Computed values

| crystal | space group | case | functional | surface energy γ [J m⁻²] | experiment |
|---|---|---|---|---|---|
| ZrTi2S | P42/n | (111) surface | r2SCAN meta-GGA | 1.63 | - |
| Dy2MoO6 | C2/c | (221) surface | r2SCAN meta-GGA | 0.96 | - |
| WMn3B4 | No. 6 | (100) surface plane | r2SCAN meta-GGA | 2.83 | - |
| moganite (SiO2) | C2/c | (20-1) surface | r2SCAN meta-GGA | 1.07 | SiO2 (amorphous, fused silica): mean surface energy = 0.3 J/m² (approximate, solid-vapour) |
| Y3Cu2Al7 | No. 166 | (01-15) surface plane | r2SCAN meta-GGA | 1.50 | - |
| YZr2N3 | No. 164 | (01-12) surface plane | r²SCAN+rVV10 | 1.71 | - |
| sodium phosphanide | No. 15 | (110) surface plane | r²SCAN+rVV10 | 0.22 | - |
| ZrTi2 | P6/mmm | (10-12) surface | DFT-LDA | 2.18 | - |